Calculated properties

Calculations on Cs$_{2}$BaZn$_{2}$S$_{4}$ (C2/m, No. 12) with optB88-vdW yield a calculated band gap of 2.10 eV.
With PET-OMat-S (machine-learned potential), we obtain for I$_{Se}$ in MgCu$_{2}$SnSe$_{4}$ (P-42m, No. 111) (1/16 substitution) a substitutional energy of 0.45 eV.
Calculations on Cu3Ge (Pm-3m) with DFT-HSE06 yield a calculated band gap of 0.00 eV.
With SG4, we obtain for a (10-10) slab of YAuO$_{2}$ (R-3m, No. 166) (10.2 Å thick layer) (remark: doubtful: it includes the strain energy of another functional's geometry) a specific surface energy of 1.71 J m⁻².
With rVV10, we obtain for Pd$_{5}$BiSe$_{2}$ (I4/mmm, No. 139) an atomic volume of 20.0 A^3/atom.
Calculations on ordered TaSe$_{0.25}$S$_{2.75}$ (Pm, No. 6) with PET-OMat-S (machine-learned potential) (remark: doubtful: it includes the strain energy of another functional's geometry) yield an E$_{form}$ of -0.78 eV atom⁻¹.
Calculations on Co$_{2}$Pd$_{2}$Ni$_{5}$ (C2/m, No. 12) with PBEsol+SOC yield a net spin moment of 0.83 μB/atom.
With mTASK, we obtain for As$_{O}$ in BeO (P4$_{2}$/mnm, No. 136) (1/16 substitution) a cell spin magnetic moment of 0.991 μB and a largest single-site spin moment (m$_{max}$) of 0.418 μB.